PBE+D3(BJ) predicts that a zinc atom occupying a copper lattice site in monoclinic CuNaO$_2$ in C2/m, no. 12 (sublattice concentration 1/6) (remark: doubtful: it includes the strain energy of another functional's geometry) has a substitution energy E$_{sub}$ of -0.5 eV. DFT-r2SCAN gives F substituting for O in RuO2 in P42/mnm (1 in 16) a substitution energy E$_{sub}$ of -0.7 eV. DFT-PBEsol gives Si substituting for Ga in InGa2Al3P6 in Cm (1 in 6) (remark: doubtful) a substitution energy E$_{sub}$ of 1.1 eV. DFT-PBE predicts that Al substituting for Sn (site 2 of 2) in Ag3Zn3Sn2 in Pmm2 (1 in 8) (remark: doubtful) has a substitution energy E$_{sub}$ of -0.2 eV. DFT-r2SCAN gives a sulfur atom occupying a nitrogen lattice site in hexagonal ordered Ta$_{0.5}$Nb$_{0.5}$N in P$\bar{6}$m2, no. 187 (sublattice concentration 1/24) a substitution energy E$_{sub}$ of 3.5 eV. PBE+D3(BJ) gives As substituting for S (next to 2 Mo and 1 Sn) in SnMoS4 in Pmmn (1 in 16) a substitution energy E$_{sub}$ of 1.2 eV. DFT-r2SCAN gives Zn substituting for Al in Nb2AlC MAX phase in P63/mmc (1 in 8) a substitution energy E$_{sub}$ of 0.7 eV. rSCAN predicts that a molybdenum atom occupying a tungsten lattice site in tetragonal W$_2$B in I4/mcm, no. 140 (doped at 1 in 16, biaxially strained by -2% in the (001) plane) (remark: doubtful: it includes the strain energy of another functional's geometry) has a substitution energy E$_{sub}$ of -0.1 eV. PET-MAD-S 1.6+D3(BJ) (machine-learned potential) gives an yttrium atom occupying a hafnium lattice site in beta-HfNI (sublattice concentration 1/8) a substitution energy E$_{sub}$ of 0.0 eV. PET-OMat-S (machine-learned potential) predicts that a zinc atom occupying a nickel lattice site in cubic Ni$_3$CoSi$_8$ in Pm$\bar{3}$m, no. 221 (sublattice concentration 1/6) has a substitution energy E$_{sub}$ of 3.0 eV. DFT-PBE predicts that a nickel atom occupying a cobalt lattice site in cubic CoFe$_7$ in Im$\bar{3}$m, no. 229 (sublattice concentration 1/4) has a substitution energy E$_{sub}$ of 0.2 eV. SevenNet-0 (machine-learned potential) predicts that a bismuth atom occupying a silicon lattice site in 2H-SiC in P6$_3$mc, no. 186 (sublattice concentration 1/18) has a substitution energy E$_{sub}$ of 4.9 eV. DFT-PBEsol gives a silicon atom occupying an aluminum lattice site in cubic ordered Ga$_{0.75}$Al$_{0.25}$N in P$\bar{4}$3m, no. 215 (sublattice concentration 1/4) a substitution energy E$_{sub}$ of 1.8 eV. DFT-PBEsol predicts that a zinc atom occupying an aluminum lattice site in rhombohedral Al$_2$Ru$_4$NbTi in R$\bar{3}$m, no. 166 (sublattice concentration 1/8) has a substitution energy E$_{sub}$ of 1.7 eV. PET-OMAD-S (machine-learned potential) gives a gold atom occupying a palladium lattice site in monoclinic PdPtSi in C2/m, no. 12 (sublattice concentration 1/8) (remark: doubtful) a substitution energy E$_{sub}$ of 1.3 eV. PBE+D3(BJ) gives a scandium atom occupying a hafnium lattice site in monoclinic SnHfS$_4$ in P2/m, no. 10 ((100) biaxial strain ε = +1.5% ({0001} in hexagonal indices), substitution fraction 1/4) a substitution energy E$_{sub}$ of 0.4 eV.